Calculated properties

defect chalcopyrite Al2CdS4 (I-4) by r²SCAN => ρ 3.07 g/cm3, energy relative to competing phases -42 meV atom⁻¹, cohesive energy Ec 4.03 eV/atom; vs experiment: density 3.06 g/cm³ (thiogallate)
ThIr (Cmcm), (001) surface by r²SCAN => r2SCAN molecular adsorption energy of CH4 -0.17 eV